Calculated properties

alpha-bismuth(III) telluride, under uniaxial strain of +1.6% in the [0001] direction by HLE17 => hole conductivity effective mass (directional harmonic mean) 0.268 m_e; vs observed: unstrained Bi2Te3 (R-3m): hole mass = 0.21 m_e (300 K)
C3H6CrN2O6 [P21/m], -2.25% biaxial strain in the (001) plane, other dimensions held by SG4 (remark: doubtful) => hole conductivity effective mass (directional harmonic mean) 4.818 m_e
rhombohedral NaNCO [R3m] by GGA-PBEsol => hole conductivity effective mass (directional harmonic mean) 2.446 m_e
tetragonal BiAlPb2O6 [I4/m] by MS2 => hole conductivity effective mass (directional harmonic mean) 0.796 m_e
Ga3N2P [Cmc21] by mBJ => hole conductivity effective mass (directional harmonic mean) 0.529 m_e
triclinic C22H12S2 [P1] by mTASK => hole conductivity effective mass (directional harmonic mean) 2.352 m_e
monoclinic Nb4CdCaO12 [C2/m], -1.5% strain along the [010] axis, no transverse cell relaxation by GGA-PBEsol (remark: doubtful) => hole conductivity effective mass (directional harmonic mean) 1.230 m_e
Ge3TeSeS4, sheet by r²SCAN => hole conductivity effective mass (directional harmonic mean) 0.404 m_e
CdSbS2Cl [C2/m] by r2SCAN+D3(BJ)-ATM => hole conductivity effective mass (directional harmonic mean) 1.108 m_e
tetragonal chromium monoxide (CrO) [P42/mmc], -1.6% (001) biaxial strain by TASK => hole conductivity effective mass (directional harmonic mean) 2.768 m_e, maximum local spin moment 3.542 Bohr magnetons
rhombohedral KAsSeTe [R3m] by GGA-PBEsol (remark: doubtful) => hole conductivity effective mass (directional harmonic mean) 0.975 m_e
tetragonal ordered MgSn0.5Si0.5As2 [I-4], +1% (100) biaxial strain by LDA => hole conductivity effective mass (directional harmonic mean) 0.211 m_e, E(ε) − E(0) 1.065 meV per atom, average in-plane stress (tensile positive) 0.739 GPa
RbKSrCr2O8 [R3m], +3% biaxial strain in the (0001) plane by GGA-PBEsol (remark: doubtful) => hole conductivity effective mass (directional harmonic mean) 3.125 m_e
rhombohedral Ag2TeI6 [R-3] by optB88-vdW => hole conductivity effective mass (directional harmonic mean) 0.984 m_e, Hill-averaged shear modulus GH 7.31 GPa, VRH-averaged elastic modulus E 19.25 GPa, c11 32.99 GPa, c12 14.87 GPa
orthorhombic Ga2BaSe4 [Cccm], +2.25% (010) biaxial strain by GGA-PBEsol => hole conductivity effective mass (directional harmonic mean) 0.552 m_e, E(ε) − E(0) 5.273 meV per atom, average in-plane stress (tensile positive) 1.317 GPa
monoclinic ordered AgCNSe0.5S0.5 [Pm] by GGA-PBEsol => hole conductivity effective mass (directional harmonic mean) 0.597 m_e